Ga substituting for Al (site 1 of 5) in Sr2AuAl7 (P4mm) (1 in 28) was studied in r²SCAN, where its a-axis lattice constant equals 4.347 Å, its lattice parameter c equals 11.45 Å, its average bond length at the dopant site (5 nearest neighbors) equals 2.675 Å and its ΔV/V (per-atom volumes) equals -0.224 %.

Se on the S site (site 1 of 6) in NbWMoS6 (niobium tungsten molybdenum sulfide) (P3m1) (1 out of 24) was studied in r2SCAN+D3(BJ), where its a-axis lattice constant equals 3.228 Å, its lattice parameter c equals 18.31 Å, its average bond length at the dopant site (3 nearest neighbors) equals 2.571 Å and its ΔV/V (per-atom volumes) equals 0.644 %.

Pb substituting for Sc in Lu2ScAlO6 (R3) (1 in 4) was studied in HSE, where its a-axis lattice constant equals 5.362 Å, its lattice parameter c equals 15.63 Å, its average bond length at the dopant site (6 nearest neighbors) equals 2.298 Å and its ΔV/V (per-atom volumes) equals 1.899 %.

Cd substituting for Pd in Pd2B (Pnnm) (1 in 16) was studied in r²SCAN, where its a-axis lattice constant equals 4.628 Å, its b-axis lattice constant equals 5.288 Å, its lattice parameter c equals 3.172 Å, its average bond length at the dopant site (3 nearest neighbors) equals 2.408 Å and its ΔV/V (per-atom volumes) equals 1.918 %.

Within r²SCAN, BaNiSnGe2 (barium nickel tin germanide) (Fmm2) is found to have an a-axis lattice constant of 6.536 Å, a b-axis lattice constant of 6.554 Å, a lattice parameter c of 10.34 Å, a D_calc of 6.900 g/cc, a mean nearest-neighbor separation of 2.690 Å and a mean Ba–neighbor distance (17 nearest neighbors) of 3.506 Å.

Co2Se3 (cobalt selenide) (R-3c) was studied in GGA-PBEsol, where its a-axis lattice constant equals 5.969 Å, its lattice parameter c equals 15.45 Å, its D_calc equals 7.413 g/cc, its mean nearest-neighbor separation equals 2.313 Å and its minimum distance between any two atoms equals 2.313 Å.

RuRhNiAl3 (P4mm) was studied in r²SCAN, where its a-axis lattice constant equals 2.978 Å and its lattice parameter c equals 8.646 Å.

Within r²SCAN, InGa3Al2As6 (indium gallium aluminum arsenide) (C2) is found to have an a-axis lattice constant of 12.82 Å, a b-axis lattice constant of 5.743 Å and a lattice parameter c of 8.120 Å.

intermetallic Ir2Ni8Zn (C2/m) was studied in r²SCAN, where its a-axis lattice constant equals 12.74 Å, its b-axis lattice constant equals 3.597 Å, its lattice parameter c equals 5.683 Å, its D_calc equals 12.22 g/cc, its mean nearest-neighbor separation equals 2.475 Å and its ∠(a, c) of the conventional cell equals 106.4 °.

Within r²SCAN, intermetallic BaMg6Al2 (P4/mmm) is found to have an a-axis lattice constant of 4.783 Å and a lattice parameter c of 9.915 Å.

Within r²SCAN, SrCoSeO6 (P312) is found to have an a-axis lattice constant of 4.847 Å and a lattice parameter c of 5.440 Å.

Cl on the C site in Mn3SnC (manganese tin carbide) (Pm-3m) (1 out of 7) was studied in GGA-PBEsol, where its a-axis lattice constant equals 3.873 Å, its average bond length at the dopant site (6 nearest neighbors) equals 2.058 Å and its ΔV/V (per-atom volumes) equals 2.568 %.